Calculated properties

r2SCAN gives CaMnAsF [P4/nmm] a calculated Eg (direct) of 1.21 eV.

r2SCAN+rVV10 gives CsZr2O3N [P-1] a theoretical density of 4.81 g/cm^3, an energy above the lowest-energy combination of other phases of 49 meV per atom and a cohesive energy Ec of 6.54 eV/atom.

r2SCAN+U predicts that NiFeO2 [I41/amd] has a theoretical density of 6.26 g/cm^3 and an energy above the lowest-energy combination of other phases of 76 meV per atom.

HSE06+D3 predicts that Fe(OH)Cl2·H2O [P1] has a highest magnetic moment on any atom of 3.89 Bohr magnetons, a net magnetization of 0.00 T and an energy of the lowest non-ferromagnetic order relative to the ferromagnetic state of -79 meV per magnetic atom.

r2SCAN gives tetragonal Mn2FeGa [I-4m2] a formation energy of -0.13 eV/atom.

r2SCAN gives Ti₂MoB₆ [R-3m] an average volume per atom of 8.5 A^3/atom.

HSEsol gives NaLiAl₂Se₄ [I-4] a net magnetic moment μ of 0.00 μ_B/atom.

r2SCAN+U gives Li2Ni3RuO8 [Pm] an average volume per atom of 9.5 A^3/atom.